{"formula": "beta-Si3N4 (0001) with 6.0 OH and 6.0 NH groups per nm²", "case": "reaction N-H* + Hf(NO3)4 → N-Hf(NO3)3* + HNO3, 1.50 nm² cell", "xc": "r²SCAN+rVV10", "remark": "this method missed its lab check on barriers; other bonds change too; the slab has a lower form", "transition-state energy (relative to the separated reactants) [eV]": 0.48}
{"formula": "amorphous HfO2 with 6.7 OH/nm²", "case": "reaction O-H* + MoCl5 → O-MoCl4* + HCl at a full inhibitor layer of acetic acid (bound by AcOH + OH* → C2H3O2* + H2O; 6.7 per nm²), less one molecule per cell,, 1.19 nm² cell", "xc": "optB88-vdW//r²SCAN+rVV10", "remark": "not checked against measurements; a surface atom is drawn up, over an unknown barrier; from a constrained structure, not a true saddle; one patch of a glass that a learned potential made", "transition-state energy (relative to the separated reactants) [eV]": 1.49, "activation barrier (from the adsorbed state) [eV]": 2.97, "shift of the transition-state energy by the inhibitor (inhibited less uninhibited surface, each at its best site) [eV]": 3.37}